Computed values

reactant adduct in the vapor-phase protolysis step TiF4 + CH3CH2OH → Ti(CH3CH2O)F3 + HF, singlet
functional: ωB97X-D3(BJ)
length of the Ti–F bond that is cleaved in the reaction: 1.77 angstrom
bond order (Mayer) of the Ti–F bond broken on going from reactants to products: 0.91
length of the H–O bond that is cleaved in the reaction: 0.97 angstrom
bond order (Mayer) of the H–O bond broken on going from reactants to products: 0.95
distance between the Ti and O atoms that become bonded in the reaction: 2.24 angstrom
Ti-O MBO (bond formed on reaction): 0.28